Calculated properties

compound  symmetry  system  functional  remark  relative energy E_rel (reference: R-3m ordering) [meV/atom]
tetragonal Nb₂CN  P4/mmm, tetragonal  -  optB86b-vdW  doubtful: it includes the strain energy of another functional's geometry  34.11
cubic TaWC₂  Fd-3m, cubic  -  DFT (PBE)  -  0.602
orthorhombic MgZnO₂  Imma, orthorhombic  -  rigid-ion Morse (force field)  -  1.158
cubic HfZrC₂  Fd-3m, cubic  -  PET-OMat-S (machine-learned potential)  -  -0.030
rhombohedral cobalt monoaluminide  R-3m, rhombohedral  C2/m order  MACE-MPA-0 (machine-learned potential)  -  0.002
cubic Zr₂CN  Fd-3m, cubic  -  PET-MAD-S 1.6 (machine-learned potential)  -  0.562
cubic ZrTaC₂  Fd-3m, cubic  -  MACE-MPA-0 (machine-learned potential)  -  -1.908
WRu  Fd-3m  -  LDA+SOC  doubtful: it includes the strain energy of another functional's geometry  -8.992
cubic CoFe  Fd-3m, cubic  -  r2SCAN+rVV10  doubtful: it includes the strain energy of another functional's geometry  11.17
Sn2SSe  Imma  -  DFT (PBEsol)  doubtful: it includes the strain energy of another functional's geometry  5.620
AuAg  Imma  -  EAM (force field)  -  6.833
PdAu  Fd-3m  -  MACE-MPA-0 (machine-learned potential)  -  -0.254
monoclinic PtCu  C2, monoclinic  -  MEAM (force field)  -  -29.18
cubic SnGeTe₂  Fd-3m, cubic  -  HSE06 hybrid DFT  doubtful: it includes the strain energy of another functional's geometry  0.199
tetragonal TiVC₂  P4/mmm, tetragonal  -  r2SCAN meta-GGA  doubtful: it includes the strain energy of another functional's geometry  26.02
tetragonal ScGaN₂  P4/mmm, tetragonal  -  revPBE  doubtful: it includes the strain energy of another functional's geometry  43.57
tetragonal RhCo  P4/mmm, tetragonal  -  SevenNet-l3i5 (machine-learned potential)  -  -34.90
tetragonal In₂CO  P4/mmm, tetragonal  -  MACE-MPA-0 (machine-learned potential)  -  -42.41
FeCoSi4  P4/mmm  -  WC  doubtful: it includes the strain energy of another functional's geometry  4.530
CoNi  Fd-3m  -  DFT-LDA  doubtful: it includes the strain energy of another functional's geometry  -0.693
Hf2CN  Fd-3m  -  DFT-LDA  doubtful: it includes the strain energy of another functional's geometry  0.178
monoclinic Mg₂CdZnO₄  C2/m, monoclinic  -  DFT (PBEsol)  -  14.51
cubic CoPd  Fd-3m, cubic  -  PET-OMat-S (machine-learned potential)  -  -0.270
cubic NaSnS₂  Fd-3m, cubic  -  DFT (PBE)  doubtful: it includes the strain energy of another functional's geometry  9.812
beta-potassium bismuth disulfide  -  P2/m order with 50% unlike pairs  DFT (PBEsol)  -  0.000
tetragonal TiCrC₂  P4/mmm, tetragonal  -  SevenNet-0 (machine-learned potential)  -  54.98
cubic MgAl  Fd-3m, cubic  -  DFT (PBE)  doubtful  -0.175
NaBiSe2  P4/mmm  -  DFT (PBE)  -  112.5
tetragonal BaSrF₄  P4/mmm, tetragonal  -  DFT (PBE)  -  0.176
Ag2ClBr  Fd-3m  -  DFT (PBE)  -  0.025
CaMgS2  Fd-3m  -  DFT-LDA  doubtful: it includes the strain energy of another functional's geometry  0.179
tetragonal PbSnS₂  P4/mmm, tetragonal  -  DFT (PBEsol)  -  2.921